According to mBEEF, tetragonal HfNb5B4 (P4/m, no. 83) has an enthalpy of formation of -0.59 eV per atom.
According to PET-OMat-S (machine-learned potential), monoclinic PbSnSSe (Cm, no. 8) has an enthalpy of formation of -0.47 eV per atom.
According to vdW-DF3-opt1, Pb8Se3TeS4 (Pm) (remark: doubtful: it includes the strain energy of another functional's geometry) has an enthalpy of formation of -0.57 eV per atom.
At the r2SCAN meta-GGA level, In6Al2Sb5PAs2 (Imm2) shows an enthalpy of formation of -0.28 eV per atom.
According to rev-vdW-DF2, monoclinic Pd3Ag2Sn (P2/m, no. 10) (remark: doubtful: it includes the strain energy of another functional's geometry) has an enthalpy of formation of -0.20 eV per atom.
According to PET-MAD-S 1.6+D3(BJ) (machine-learned potential), monoclinic Zn2SiF8 (C2/m, no. 12) has an enthalpy of formation of -2.94 eV per atom.
According to r2SCAN meta-GGA, rhombohedral Mo3PtS4Te4 (R3m, no. 160) has an enthalpy of formation of -0.54 eV per atom.
At the HSE06 hybrid DFT level, PdV2S2Se4 (C2/m) (remark: doubtful: it includes the strain energy of another functional's geometry) shows an enthalpy of formation of -0.67 eV per atom.